Computed values

| compound | case | theory | remark | result |
|---|---|---|---|---|
| In-Ga-O in the amorphous phase (In:Ga at. ratio 1:5) | Ga atom (neighbours O at 1.89, 1.93, 1.93 and 2.14 Å; H at 1.65 Å; nearest metal Ga at 2.89 Å; 1.65 Å from the defect) at an O vacancy holding one H (charge +1; as H on metal; the missing O was bonded to 1 In and 2 Ga; nearest metals Ga at 2.0 Å, In at 2.1 Å, Ga at 3.0 Å, Ga at 3.1 Å and Ga at 3.6 Å) | HSE06 on r2SCAN geometries | such values missed their lab check; a learned potential made the glass; the sign means little, as η is near 1 | C_Q (e²qQ/h) of ⁷¹Ga 19.4 MHz; EFG tensor asymmetry 0.90 |
| non-crystalline In–Ga–Zn oxide with [In]:[Ga]:[Zn] = 3:2:1 | Ga atom (bonded to 4 O; 3.24 Å from the defect) at interstitial H (charge +1; as a hydroxyl; nearest metals In at 2.5 Å, Zn at 2.5 Å, Zn at 2.8 Å, In at 2.9 Å and In at 3.0 Å) | r²SCAN | such values missed their lab check; a learned potential made the glass | C_Q (e²qQ/h) of ⁷¹Ga 13.1 MHz; EFG tensor asymmetry 0.86 |
| amorphous In-Ga-Zn oxide (In:Ga:Zn = 1:4:1) | Ga atom (bonded to 5 O; 2.40 Å from the defect) at interstitial H (charge +1; as a hydroxyl; nearest metals Ga at 2.4 Å, Ga at 2.4 Å, Ga at 2.7 Å, In at 3.1 Å and Ga at 3.1 Å) | HSE06 on r2SCAN geometries | such values missed their lab check; a learned potential made the glass | C_Q (e²qQ/h) of ⁷¹Ga 13.4 MHz |
| amorphous In-Ga oxide (In:Ga = 1:2) | Ga atom (bonded to 5 O; 3.81 Å from the defect) at interstitial H (charge -1; as a hydroxyl; nearest metals Ga at 2.4 Å, Ga at 2.6 Å, In at 2.7 Å, Ga at 2.9 Å and In at 2.9 Å) | r²SCAN | such values missed their lab check; a learned potential made the glass; metals trap two of the electrons, and in HSE06 such forms are almost never as stable as charge +1; includes a lasting rearrangement of the glass | C_Q (e²qQ/h) of ⁷¹Ga 11.6 MHz; EFG tensor asymmetry 0.86 |
| Ga-Zn-O in the amorphous phase (Ga:Zn at. ratio 5:1) | Ga atom (bonded to 5 O; 3.87 Å from the defect) at an O vacancy holding two H (charge +2; as one H on metal and a hydroxyl; the missing O was bonded to 3 Ga; nearest metals Ga at 1.6 Å, Ga at 2.6 Å, Ga at 3.0 Å, Ga at 3.3 Å and Ga at 3.3 Å) | HSE06 on r2SCAN geometries | such values missed their lab check; a learned potential made the glass | C_Q (e²qQ/h) of ⁷¹Ga -29.2 MHz |
| Ga-Zn-O in the amorphous phase (Ga:Zn at. ratio 1:1) | Ga atom (bonded to 4 O; 3.66 Å from the defect) at an O vacancy (charge +2; the missing O was bonded to 2 Ga and 1 Zn; nearest metals Zn at 2.1 Å, Ga at 2.1 Å, Ga at 2.5 Å, Ga at 3.1 Å and Ga at 3.7 Å) | HSE06 on r2SCAN geometries | such values missed their lab check; a learned potential made the glass; includes a lasting rearrangement of the glass | C_Q (e²qQ/h) of ⁷¹Ga -14.0 MHz |
| Ga-Zn-O in the amorphous phase (Ga:Zn at. ratio 1:2) | Ga atom (bonded to 4 O; 3.80 Å from the defect) (the higher in coupling of 2 such) at an O vacancy with one H 3.9 Å away (charge -1; as H on metal; the missing O was bonded to 4 Zn; the metals nearest to the vacant site are Zn at 1.6 Å, Zn at 1.8 Å, Zn at 1.9 Å, Zn at 2.1 Å and Zn at 2.9 Å) | r²SCAN | such values missed their lab check; a learned potential made the glass; it may ionize in a larger cell; metals trap two of the electrons, and in HSE06 such forms are almost never as stable as charge +1 | C_Q (e²qQ/h) of ⁷¹Ga 13.5 MHz; EFG tensor asymmetry 0.23 |
| amorphous InGaZnO4 of low density (5.24 g/cm³) | Ga atom (bonded to 4 O; 3.21 Å from the defect) at an O vacancy (charge +2; the missing O was bonded to 1 In and 2 Ga; nearest metals Ga at 2.0 Å, In at 2.6 Å, Zn at 2.8 Å, Ga at 2.8 Å and Ga at 3.2 Å) | LAK on r2SCAN geometries | such values missed their lab check; a learned potential made the glass; includes a lasting rearrangement of the glass | C_Q (e²qQ/h) of ⁷¹Ga 8.1 MHz |
| Ga-Zn-O in the amorphous phase (Ga:Zn at. ratio 2:1) | Ga atom (with a share of the trapped electrons; neighbours O at 1.88, 1.94, 2.11 and 2.24 Å; nearest metal Ga at 2.46 Å; 1.87 Å from the defect) at an O vacancy (charge 0; the missing O was bonded to 3 Ga; nearest metals Ga at 1.5 Å, Ga at 1.9 Å, Ga at 2.2 Å, Ga at 3.1 Å and Zn at 3.4 Å) | r²SCAN | such values missed their lab check; a learned potential made the glass; includes a lasting rearrangement of the glass | C_Q (e²qQ/h) of ⁷¹Ga 23.0 MHz; EFG tensor asymmetry 0.65 |
| Ga$_{2}$O$_{3}$ in the amorphous phase | Ga atom (bonded to 5 O; 3.29 Å from the defect) at an O vacancy (charge 0; the missing O was bonded to 3 Ga; nearest metals Ga at 1.4 Å, Ga at 1.8 Å, Ga at 2.2 Å, Ga at 2.8 Å and Ga at 3.0 Å) | r²SCAN | such values missed their lab check; a learned potential made the glass; the sign means little, as η is near 1 | C_Q (e²qQ/h) of ⁷¹Ga -10.4 MHz; EFG tensor asymmetry 0.96 |
| non-crystalline In–Ga–Zn oxide with [In]:[Ga]:[Zn] = 1:3:2 | Ga atom (neighbours O at 1.86, 1.87 and 1.89 Å; H at 1.53 Å; nearest metal Zn at 2.86 Å; 1.53 Å from the defect) at an O vacancy holding one H (charge -1; as H on metal; the missing O was bonded to 2 Ga and 1 Zn; nearest metals Ga at 1.6 Å, Zn at 1.7 Å, Ga at 1.9 Å, Ga at 2.9 Å and Zn at 3.4 Å) | r²SCAN | such values missed their lab check; a learned potential made the glass; it may ionize in a larger cell; metals trap two of the electrons, and in HSE06 such forms are almost never as stable as charge +1 | C_Q (e²qQ/h) of ⁷¹Ga -31.9 MHz; EFG tensor asymmetry 0.52 |
| non-crystalline In–Ga–Zn oxide with [In]:[Ga]:[Zn] = 2:3:1 | Ga atom (bonded to 6 O; 2.51 Å from the defect) at interstitial H (charge -1; as a hydroxyl; nearest metals Ga at 2.4 Å, Ga at 2.5 Å, In at 2.6 Å, Ga at 2.7 Å and In at 2.9 Å) | HSE06 on r2SCAN geometries | such values missed their lab check; a learned potential made the glass; it may ionize in a larger cell; metals trap two of the electrons, and in HSE06 such forms are almost never as stable as charge +1 | C_Q (e²qQ/h) of ⁷¹Ga 14.7 MHz |
| non-crystalline In–Ga–Zn oxide with [In]:[Ga]:[Zn] = 1:2:1 | Ga atom (bonded to 4 O; 3.22 Å from the defect) at interstitial H (charge -1; as H on metal; nearest metals Ga at 1.6 Å, Zn at 2.1 Å, In at 2.8 Å, Zn at 3.0 Å and Zn at 3.2 Å) | r²SCAN | such values missed their lab check; a learned potential made the glass; usually not the lowest form at this charge | C_Q (e²qQ/h) of ⁷¹Ga -22.1 MHz; EFG tensor asymmetry 0.70 |
| non-crystalline In–Ga–Zn oxide with [In]:[Ga]:[Zn] = 1:1:2 | Ga atom (with a share of the trapped electrons; neighbours O at 1.87, 1.89 and 1.94 Å; nearest metal Zn at 2.34 Å; 2.52 Å from the defect) at interstitial H (charge -1; as a hydroxyl; nearest metals Ga at 2.3 Å, Zn at 2.5 Å, Ga at 2.5 Å, Ga at 2.8 Å and Zn at 3.0 Å) | HSE06 on r2SCAN geometries | such values missed their lab check; a learned potential made the glass; metals trap two of the electrons, and in HSE06 such forms are almost never as stable as charge +1; includes a lasting rearrangement of the glass | C_Q (e²qQ/h) of ⁷¹Ga -23.5 MHz; EFG tensor asymmetry 0.61 |
| In-Ga-O in the amorphous phase (In:Ga at. ratio 1:1) | Ga atom (bonded to 4 O; 2.43 Å from the defect) at interstitial H (charge +1; as a hydroxyl; nearest metals Ga at 2.4 Å, Ga at 2.5 Å, Ga at 2.5 Å, Ga at 2.6 Å and In at 3.2 Å) | HSE06 on r2SCAN geometries | such values missed their lab check; a learned potential made the glass | C_Q (e²qQ/h) of ⁷¹Ga 28.3 MHz |
| non-crystalline In–Ga–Zn oxide with [In]:[Ga]:[Zn] = 1:3:6 | Ga atom (bonded to 4 O; to 5 O without the defect; 3.36 Å from the defect) at interstitial H (charge -1; as a hydroxyl; nearest metals Zn at 2.5 Å, Zn at 2.6 Å, In at 2.7 Å, In at 2.8 Å and In at 3.1 Å) | r²SCAN | such values missed their lab check; a learned potential made the glass; metals trap two of the electrons, and in HSE06 such forms are almost never as stable as charge +1 | C_Q (e²qQ/h) of ⁷¹Ga -15.0 MHz; EFG tensor asymmetry 0.83 |
| amorphous In-Ga oxide (In:Ga = 2:1) | Ga atom (bonded to 4 O; 2.70 Å from the defect) at interstitial H (charge +1; as a hydroxyl; nearest metals In at 2.3 Å, Ga at 2.4 Å, Ga at 2.7 Å, In at 3.0 Å and In at 3.2 Å) | LAK on r2SCAN geometries | such values missed their lab check; a learned potential made the glass | C_Q (e²qQ/h) of ⁷¹Ga -19.3 MHz |
| non-crystalline In–Ga–Zn oxide with [In]:[Ga]:[Zn] = 2:1:3 | Ga atom (bonded to 4 O; 3.72 Å from the defect) at an O vacancy (charge +2; the missing O was bonded to 3 In and 1 Zn; nearest metals In at 2.3 Å, In at 2.3 Å, In at 2.4 Å, Zn at 2.8 Å and Zn at 3.3 Å) | HSE06 on r2SCAN geometries | such values missed their lab check; a learned potential made the glass | C_Q (e²qQ/h) of ⁷¹Ga -11.8 MHz |
| In-Ga-O in the amorphous phase (In:Ga at. ratio 3:1) | Ga atom (bonded to 6 O; 3.71 Å from the defect) at interstitial H (charge -1; as H on metal; nearest metals In at 1.8 Å, In at 1.9 Å, In at 3.0 Å, In at 3.1 Å and In at 3.1 Å) | r²SCAN | such values missed their lab check; a learned potential made the glass; usually not the lowest form at this charge | C_Q (e²qQ/h) of ⁷¹Ga -27.2 MHz; EFG tensor asymmetry 0.39 |
| non-crystalline In–Ga–Zn oxide with [In]:[Ga]:[Zn] = 1:1:4 | Ga atom (bonded to 4 O; 3.23 Å from the defect) at interstitial H (charge -1; as a hydroxyl; nearest metals Zn at 2.5 Å, Zn at 2.5 Å, Zn at 2.5 Å, Zn at 2.8 Å and Ga at 3.2 Å) | HSE06 on r2SCAN geometries | such values missed their lab check; a learned potential made the glass; it may ionize in a larger cell; metals trap two of the electrons, and in HSE06 such forms are almost never as stable as charge +1 | C_Q (e²qQ/h) of ⁷¹Ga 7.1 MHz |